YThNi<sub>4</sub>B<sub>4</sub>C<sub>2</sub> in Cmmm, #65 / DFT-PBEsol / polycrystalline longitudinal sound velocity: 6.225 km s⁻¹ / polycrystalline transverse sound velocity: 3.088 km s⁻¹ / θ<sub>D</sub> from the mean sound velocity: 465.1 K
NaSbSeTe in Pmn2<sub>1</sub>, #31 / SevenNet-0+D3(BJ) (machine-learned potential) (remark: doubtful) / formation energy: -0.56 eV/atom
H<sub>4</sub>NF-I(10-10) surface, 11.3-Å-thick slab / DFT (LDA) / γ<sub>surf</sub>: 0.25 J m⁻²
CoAg2Cu in Cm, neutral Cu vacancy (next to 5 Ag, 2 Co and 5 Cu), 24-atom cell / vdW-DF / electronic density of states near the Fermi level (within about 0.4 eV): 0.927 states/eV per atom / spin polarization near the Fermi level: -67.15 % / net spin magnetic moment per cell: 9.847 μB / highest spin magnetic moment among all atomic sites: 1.672 μB
CuPt-ordered InAs<sub>0.5</sub>Sb<sub>0.5</sub>(11-20) surface, 4.5-Å-thick slab / r2SCAN+D3(BJ) / ionization potential: 5.17 eV
wurtzite ZnS in P63mc, (10-10) surface, 6.6 Å film / DFT (LDA) / ionization potential: 6.27 eV [measured: ZnS (phase not stated): ionisation energy = 7.5 eV (photothreshold)]
Pt<sub>2</sub>STe<sub>2</sub>Se in P3m1, #156, P atom occupying a S lattice site, 1/4 substitution / r2SCAN+rVV10 / electronic density of states near the Fermi level (within about 0.4 eV): 0.232 states/eV per atom
InGaAlAs<sub>3</sub> in P3m1, #156, neutral As on the In site, 24-atom cell, chemical potentials of the pure elements / PET-OMat-S (machine-learned potential) / energy of formation: 1.31 eV